Simulation summary

gas-phase reaction SiHBr3 → SiBr3 + H; CCSD(T)//PBE0-D3(BJ) (remark: not checked against measurements); reaction enthalpy at 298 K: 372.8 kJ/mol